First-principles data

At the r2SCAN+rVV10 level, P63/mmc Pm(0001) on P63/mmc InSe(0001) (remark: this method failed a lab check: work of separation) shows a work of separation W_sep of 1.71 J/m2. At the r2SCAN+rVV10 level, Fm-3m CdO(100) covered by I4/mmm NbGa3(001) (remark: this method failed a lab check: work of separation) shows a work of separation W_sep of 1.33 J/m2. According to r2SCAN+rVV10 with HSE06 band edges, the Fm-3m RbI(100)/F-43m SiGe(110) heterointerface has a valence-band edge of RbI above that of SiGe of -1.75 eV and a conduction-band edge of RbI above that of SiGe of 1.85 eV. According to r2SCAN+rVV10, Sr(111) on a matlockite-type LaOCl(001) substrate has an interfacial separation of 2.78 Å. At the r2SCAN with HSE06 band edges level, WC on Ga2AsP(110) (remark: this method failed a lab check: a barrier's change between two contacts on one III–V crystal; this method failed a lab check: a barrier's change between two nitrides or other such compounds on Si or Ge) shows a Schottky barrier height for electrons of 1.04 eV and a Schottky barrier height for holes of 0.77 eV. At the r2SCAN+rVV10 level, P-4m2 Si3Ge(110) [diamond structure (100)] covered by P213 PtAl(100) shows a shortest distance across the interface of 2.36 Å and an interfacial dipole shift of -0.15 eV. According to r2SCAN with HSE06 band edges, a crystalline Ti3HfC4 electrode on HfO2, with 2 O/nm² at the interface (remark: a learned potential made the glass; doubtful) has a Schottky barrier height for holes of 4.462 eV. According to DFT (r2SCAN), Ni4B3 on a H-terminated diamond(001) substrate has an interfacial energy per unit area (γ_int) of 2.23 J/m2. At the DFT (r2SCAN) level, Zn on a GaP(110) substrate shows an interfacial energy per unit area (γ_int) of 0.77 J/m2. At the r2SCAN with HSE06 band edges level, Cu2As on a 6H-SiC(0001) substrate (remark: this method failed its lab check) shows a Schottky barrier height for electrons of 0.94 eV and a Schottky barrier height for holes of 1.97 eV. According to DFT (r2SCAN), largely disordered AgPb on amorphous ZrO2 (remark: a learned potential made the glass) has a workfunction of the detached gate metal of 3.920 eV and a work per unit area to separate the interface without relaxation of 0.329 J/m2. At the HSE06 + SOC level, the InxAl1−xP (x = 0.5)/Ge interface on GaAs(110) shows a valence-band edge of In0.5Al0.5P above that of Ge of -1.332 eV, a computed energy gap of In0.5Al0.5P of 2.168 eV and a computed energy gap of Ge of 0.711 eV. At the r2SCAN+rVV10 level, P63/mmc InGaO3(0001) covered by Pm-3m HfIr3(111) shows a shortest distance across the interface of 2.07 Å and an interfacial dipole shift of -0.62 eV. At the r2SCAN+rVV10 level, F-43m SiC(100) covered by Fm-3m VN(100) shows a shortest distance across the interface of 1.43 Å. At the r2SCAN+rVV10 with HSE06 band edges level, the P-4m2 AlGaAs2(001) [zincblende (100)]/I41/amd In2S3(001) heterointerface shows a valence-band edge of AlGaAs2 above that of In2S3 of 1.88 eV and a conduction-band edge of AlGaAs2 above that of In2S3 of 1.70 eV. At the r2SCAN+rVV10 level, Fm-3m ZrN(100) covered by P42/nmc HfO2(001) (distorted by relaxation) (remark: this method missed its lab check) shows a film's through-thickness static dielectric constant κ of 18.6.